Computed values

formula	symmetry	case	method	remark	result
PbCdK2O4	P2/m, monoclinic	neutral vacant potassium site (site 1 of 2), calculated in a cell of 32 atoms	DFT-PBEsol	-	total spin magnetic moment of the cell 1 μB; max. atomic spin moment ms 0.138 μB
In3Sc4YN8	P2/m, monoclinic	neutral vacant indium site (site 2 of 2), calculated in a cell of 32 atoms	DFT-PBEsol	doubtful: the moment doesn't fit the electron count, so bands are partly filled on this k-mesh	total spin magnetic moment of the cell 0.709 μB; max. atomic spin moment ms 0.082 μB
GaHgRbF6	P312, trigonal	neutral interstitial fluorine, calculated in a cell of 27 atoms	DFT-r2SCAN	-	total spin magnetic moment of the cell 1 μB; max. atomic spin moment ms 0.304 μB
Al6GaP3As4	Imm2, orthorhombic	neutral antisite gallium on the arsenic sublattice (site 4 of 4), calculated in a cell of 28 atoms	DFT (LDA)	doubtful: the moment doesn't fit the electron count, so bands are partly filled on this k-mesh	total spin magnetic moment of the cell 0.963 μB; max. atomic spin moment ms 0.129 μB
FeTi2O5 (ferrous dititanate)	P-1, triclinic	neutral vacant oxygen site (next to 1 Fe and 3 Ti), calculated in a cell of 32 atoms	MS0	-	total spin magnetic moment of the cell 0.000 μB; max. atomic spin moment ms 3.629 μB
cubic double perovskite strontium aluminum tantalate	-	indium on the strontium site, doped with 25% indium	r2SCAN+rVV10	doubtful	total spin magnetic moment of the cell 0.375 μB; max. atomic spin moment ms 0.125 μB
CaIrO3-type magnesium metagermanate	-	zinc on the germanium site, 1/6 substitution	DFT-r2SCAN	-	total spin magnetic moment of the cell 2 μB; max. atomic spin moment ms 0.316 μB
Mg2VO3	Immm	neutral V vacancy, 48-atom cell	MS1	-	total spin magnetic moment of the cell 1 μB; max. atomic spin moment ms 2.548 μB
Cs4FeO3	P-1	Ga substituting for Fe, 1 in 4	r2SCAN+rVV10	-	total spin magnetic moment of the cell 13 μB; max. atomic spin moment ms 3.300 μB
chalcopyrite copper aluminium diselenide	I-42d, tetragonal	boron on the copper site, 1/8 substitution	DFT-PBEsol	doubtful	total spin magnetic moment of the cell 0.376 μB; max. atomic spin moment ms 0.052 μB
ordered Si0.5Ge0.25Sn0.25	P3m1, trigonal	neutral vacant germanium site (next to 1 Si and 3 Sn), calculated in a cell of 36 atoms	DFT (LDA)	doubtful	total spin magnetic moment of the cell 0.001 μB; max. atomic spin moment ms 0.000 μB
stannite-type SnHgCu2Te4	-	iron on the copper site, 1/8 substitution	DFT-PBEsol	doubtful: the moment doesn't fit the electron count, so bands are partly filled on this k-mesh	total spin magnetic moment of the cell 3.222 μB; max. atomic spin moment ms 2.776 μB
ScVF6	Fm-3m	neutral V-on-Sc antisite, 32-atom cell	DFT-r2SCAN	-	total spin magnetic moment of the cell 10 μB; max. atomic spin moment ms 1.861 μB
BiScS3	P21/m, monoclinic	antimony on the sulfur site (next to 3 Bi), 1/24 substitution	DFT-r2SCAN	-	total spin magnetic moment of the cell 1 μB; max. atomic spin moment ms 0.439 μB
InAl4Sb5	I-4m2	neutral Sb vacancy (site 3 of 3), 30-atom cell	vdW-DF-C09	doubtful	total spin magnetic moment of the cell 0.498 μB; max. atomic spin moment ms 0.099 μB
ScK2CsP2O8	P-3m1, trigonal	neutral vacant phosphorus site, calculated in a cell of 28 atoms	DFT-r2SCAN	doubtful: the cell's symmetry or starting geometry may have kept it from a lower structure	total spin magnetic moment of the cell 5 μB; max. atomic spin moment ms 1.713 μB
FeNa2GeS4	I-4, tetragonal	neutral vacant germanium site, calculated in a cell of 32 atoms	DFT-PBEsol	doubtful: the moment doesn't fit the electron count, so bands are partly filled on this k-mesh	total spin magnetic moment of the cell 18.17 μB; max. atomic spin moment ms 3.126 μB
AlY2LaO6	Pmn21, orthorhombic	calcium on the lanthanum site, 1/4 substitution	DFT-r2SCAN	-	total spin magnetic moment of the cell 1 μB; max. atomic spin moment ms 0.331 μB
AlFeLa2O6	C2/m, monoclinic	nitrogen on the oxygen site (5-fold site), doped with 4.17% nitrogen	AM05	-	total spin magnetic moment of the cell 19 μB; max. atomic spin moment ms 3.888 μB
ReSc6O12	R-3, rhombohedral	neutral vacant oxygen site (3-fold site), calculated in a cell of 38 atoms	r2SCAN+D3(BJ)-ATM	-	total spin magnetic moment of the cell 4 μB; max. atomic spin moment ms 1.067 μB
LuYLa2O6	P21/c, monoclinic	strontium on the lanthanum site, 1/8 substitution	DFT-PBEsol	doubtful	total spin magnetic moment of the cell 0.862 μB; max. atomic spin moment ms 0.057 μB
ordered Hf0.25Zr0.75O2	C222, orthorhombic	scandium on the zirconium site (site 1 of 2), 1/12 substitution	DFT-r2SCAN	-	total spin magnetic moment of the cell 0.999 μB; max. atomic spin moment ms 0.105 μB
MoZrO5	C2/c, monoclinic	chlorine on the oxygen site (site 2 of 3), 1/20 substitution	DFT-r2SCAN	-	total spin magnetic moment of the cell 1 μB
In7Te10	R32	Mo substituting for In (site 1 of 3), 1 in 14	DFT-r2SCAN	doubtful: a missing or small moment may come from starting with too little spin, or none	total spin magnetic moment of the cell 1 μB; max. atomic spin moment ms 0.931 μB
InNaK2Br4	P2/m, monoclinic	neutral vacant potassium site (site 2 of 2), calculated in a cell of 32 atoms	r2SCAN+D3(BJ)	-	total spin magnetic moment of the cell 1 μB; max. atomic spin moment ms 0.096 μB
Al7NAs6	R3, rhombohedral	magnesium on the aluminum site (site 1 of 3), 1/21 substitution	DFT (LDA)	doubtful	total spin magnetic moment of the cell 0.001 μB; max. atomic spin moment ms 0.000 μB
MgS (magnesium sulphide)	Pmmn, orthorhombic	neutral vacant magnesium site (site 2 of 2), calculated in a cell of 72 atoms	DFT-r2SCAN	-	total spin magnetic moment of the cell 2 μB; max. atomic spin moment ms 0.390 μB
MgO	Ibam	As substituting for O (site 2 of 3), 1 in 24	DFT-PBEsol	-	total spin magnetic moment of the cell 1 μB; max. atomic spin moment ms 0.348 μB
AuKC2	P4/mmm, tetragonal	neutral antisite carbon on the gold sublattice, calculated in a cell of 32 atoms	DFT-PBEsol	-	total spin magnetic moment of the cell 1 μB; max. atomic spin moment ms 0.151 μB
chalcopyrite-type zinc silicon diphosphide	-	bismuth on the silicon site, 1/8 substitution	DFT-HSE06	doubtful	total spin magnetic moment of the cell 0.500 μB; max. atomic spin moment ms 0.050 μB
ordered Cd0.5Zn0.5O	Cm, monoclinic	copper on the cadmium site (site 2 of 2), doped with 12.5% copper	DFT (LDA)	doubtful	total spin magnetic moment of the cell 0.002 μB; max. atomic spin moment ms 0.001 μB
fluorite-type In2Au	-	ruthenium on the indium site, doped with 12.5% ruthenium	DFT-r2SCAN	doubtful	total spin magnetic moment of the cell 1.979 μB